At the DFT-r2SCAN level, Y4PdGa12 (Im-3m) shows a mean atomic volume of 18.6 Å3/atom.

According to DFT-r2SCAN, Li₃Tl₃PdO₈ (R-3m) has a mean atomic volume of 12.2 Å3/atom.